Simulation summary

- Cd1 O6 Ta1 V1 [#8]: PBE0 (remark: doubtful: it includes the strain energy of another functional's geometry) mixing enthalpy with respect to C2/m CdV₂O₆ and C2/m CdTa₂O₆ 15.27 meV/atom